At the PBEsol on HSE06 geometries level, Fe on Si's site in alpha-quartz SiO2 (P3221) (charge 0, spin 2, about C2 symmetry, nucleus: O with 2 Si at 1.61 to 1.62 Å, 3.51 Å from the atom with the most spin, mean of 2 alike) shows an isotropic ¹⁷O hyperfine constant A$_{iso}$ of -0.80 MHz, an A$_{dip}$(¹⁷O) (A∥ = A$_{iso}$ + 2A_dip) of -0.31 MHz, an eQV_zz/h at the ¹⁷O nucleus of -5.22 MHz and a local spin population from Voronoi analysis of 0.004 electrons.
At the r2SCAN on HSE06 geometries level, Co in an interstitial position (Co$_\text{i}$) in baddeleyite-type HfO$_2$ (charge +1, spin 1, about Ci symmetry, nucleus: O with 1 Co at 2.00 Å and 3 Hf at 2.09 to 2.17 Å, 2.0 Å from the atom with the most spin, mean of 2 alike) (remark: in a test radical the isotropic part was over 25% off the all-electron value) shows an isotropic ¹⁷O hyperfine constant A$_{iso}$ of -14.1 MHz and an A$_{dip}$(¹⁷O) (A∥ = A$_{iso}$ + 2A_dip) of -3.40 MHz.